DFT results

## Mn2VS4 (space group C2/m)
PBEsol+DMFT results
maximum dynamically screened moment of a d shell in the paramagnetic state: 2.418 μB
max. d-shell μ_inst: 2.894 μB

## NbSn2S3Te2Se (space group Cm, no. 8)
PBEsol+DMFT results
maximum dynamically screened moment of a d shell in the paramagnetic state: 0.237 μB
max. d-shell μ_inst: 1.689 μB
QP mass enhancement: 1.107

## ZrIrNiSn (space group R3m, no. 160)
PBEsol+DMFT results
maximum dynamically screened moment of a d shell in the paramagnetic state: 0.179 μB
max. d-shell μ_inst: 0.974 μB
QP mass enhancement: 1.314

## SbFeO3 (space group R3c, no. 161)
PBEsol+DMFT results
remark: not the ground state
maximum dynamically screened moment of a d shell in the paramagnetic state: 4.708 μB
max. d-shell μ_inst: 4.734 μB

## CoNi5S8 (space group F-43m, no. 216), +0.8% axial strain in the [110] direction
PBEsol+DMFT results
maximum dynamically screened moment of a d shell in the paramagnetic state: 0.252 μB
max. d-shell μ_inst: 1.547 μB
QP mass enhancement: 1.286

## La4CuO7 (space group C2/m, no. 12), pressurized to 10 GPa
PBEsol+DMFT results
maximum dynamically screened moment of a d shell in the paramagnetic state: 0.100 μB
max. d-shell μ_inst: 0.751 μB
QP mass enhancement: 1.432

## TiTa2C (space group Cmmm, no. 65)
PBEsol+DMFT results
maximum dynamically screened moment of a d shell in the paramagnetic state: 0.143 μB
max. d-shell μ_inst: 1.571 μB
QP mass enhancement: 1.108

## Pd5Ag2Te (space group I4mm), -2.4% uniaxial strain along [001]
PBEsol+DMFT results
maximum dynamically screened moment of a d shell in the paramagnetic state: 0.028 μB
max. d-shell μ_inst: 0.629 μB
QP mass enhancement: 1.042